Computed values

Task: estimate the r²SCAN molecular dynamics result for one impact of a neutral 25 eV Ar atom on single layer of WSe2 (incident along the normal, aimed at a point 0.1 Å from the highest W atom, on a line that passes 1.84 Å from Se at the top and 1.87 Å from Se at the top, slab at 0 K, depths below the host's highest atom, negative above it) (remark: one trajectory, not a mean).
Answer: potential energy change ΔV at 1.2 fs along the trajectory -0.02 eV, potential energy change ΔV at 7.1 fs along the trajectory 0.10 eV, potential energy change ΔV at 13.1 fs along the trajectory 1.00 eV, potential energy change ΔV at 19.2 fs along the trajectory 4.67 eV, potential energy change ΔV at 26.4 fs along the trajectory 13.01 eV and potential energy change ΔV at 42.9 fs along the trajectory 17.21 eV

Task: estimate the DFT (r2SCAN) result for an extra Cl atom in amorphous Ti35Si22N43 (in one cell, at the most stable site, with nearby atoms Ti 2.45, Ti 2.55, Ti 2.61, Ti 2.70 Å away) (remark: a most stable site has a host atom moved to another place, and a lower one may have been missed; a learned potential made the glass).
Answer: QTAIM charge on Cl -0.74 e, approx. partial volume V_Cl 23.1 Å^3, shift in the cell's net magnetic moment on Cl addition -0.67 μB and greatest distance moved by a host atom (one of the nitrogen atoms) 4.22 Å

Q: What does RPBE give for a regular Si-O bond near the interface of SiO2 on the polar faces of 4H-SiC (model 3) (0.2 Å into the amorphous SiO2 from interface 1, the Si face, (0001), of 4H-SiC against SiO2, total charge 0, reaction: Si-O + HF → Si-F + H-O) (remark: one path at one site in one model; not checked against measurements)?
A: The ΔE‡ (forward) is 0.75 eV, the reverse activation energy is 1.65 eV and the reaction energy, ΔE is -0.90 eV.

Task: estimate the r²SCAN on HSE06 geometries result for the (Ag(Zn)–Na(Zn)) defect complex in ZnO (charge -1, spin 1/2, about Cs symmetry, nucleus: Zn with 4 O at 1.92 to 1.98 Å, 3.11 Å from the atom with the most spin, mean of 2 alike) (remark: sensitive to the k-mesh; the isotropic part lacks core polarization).
Answer: isotropic part of the zinc-67 hyperfine coupling -3.34 MHz and ⁶⁷Zn anisotropic hyperfine constant b (A∥ = a + 2b) -0.79 MHz

Q: What does rev-vdW-DF2 give for the reaction acac* → CH3C(O)CHC(CH2)O* + H* on Al/Cu-terminated η2-CuAl(001) (axes b < c < a) (acac: acetylacetonate) (remark: not checked against measurements)?
A: The reaction energy at infinite separation of the adsorbed species is -0.42 eV.

Task: estimate the rev-vdW-DF2//r²SCAN+rVV10 result for the reaction SiCl4(g) + H* → SiCl3* + HCl(g) (exchange with a surface group; the two bonds swap partners) at a surface Ge atom on H-covered Ge(001)-2×1 (2.56 nm² cell) (remark: not checked against measurements).
Answer: energy of the separated products relative to the separated reactants 0.19 eV

Q: What does r²SCAN-D4/SMD//B3LYP-D4 give for HF(aq) with H3O⁺(aq) cleaving the Si-Si bond of SiH(OH)-Si on an edge of a ten-atom silicon cluster capped with H modelling a (100) surface (3 further explicit waters, etchant at 1 mol/L, its parts already together, an alternative to the lowest path found, associative path) (remark: this method missed its lab check)?
A: The activation free energy at 25 °C (largest rise from the reactants or any earlier minimum) is 106.7 kJ mol⁻¹.

Task: estimate the HSE06 on r²SCAN geometries result for titanium diffusing interstitially in IrO2 (P42/mnm) (remark: not checked against measurements; a structure wasn't relaxed in its final electronic state; a hybrid on so coarse a k-mesh is unreliable in a metal).
Answer: migration energy along [001] 0.03 eV